Simulation summary

quartz (silicon dioxide) (space group P3221), H_i-O_i complex, charge 0, spin 1/2, about C1 symmetry, nucleus: O with 2 Si at 1.60 to 1.61 Å, 2.32 Å from the atom with the most spin; HSE06 hybrid DFT; net p spin on the atom (in its PAW sphere): 0.053 electrons
baddeleyite-type hafnium dioxide, Sn_Hf defect, charge +1, spin 1/2, about C1 symmetry, nucleus: O with 2 Hf at 2.05 to 2.08 Å and 1 Sn at 2.10 Å, 2.71 Å from the atom with the most spin; HSE06 hybrid DFT; net p spin on the atom (in its PAW sphere): 0.034 electrons
beta-trisilicon tetranitride (space group P63/m), O_N defect, charge -2, spin 1/2, on the N site with 3 Si at a mean 1.74 Å, about C1 symmetry, nucleus: N with 3 Si at 1.71 to 1.82 Å, 4.45 Å from the atom with the most spin; HSE06 hybrid DFT (remark: this charge is never the stable one); net p spin on the atom (in its PAW sphere): 0.025 electrons